First-principles data

[PBEsol] ZnIn5 intermetallic in Cmmm, orthorhombic: lowest Γ-point phonon frequency excluding acoustic modes (imaginary reported as negative) = 29.94 cm⁻¹
[PBEsol] HfFeRhIn intermetallic in F-43m, cubic, fixed HfFeRhAl cell: elastic constant C44 = 143.7 GPa, largest local spin magnetic moment μ_spin = 0.000 μB, Poisson's ratio (Hill) = 0.308, aggregate compressional wave velocity VP = 5.818 km s⁻¹, transverse sound velocity vt of the polycrystalline aggregate = 3.066 km s⁻¹, Debye temperature from elastic wave velocities = 422.6 K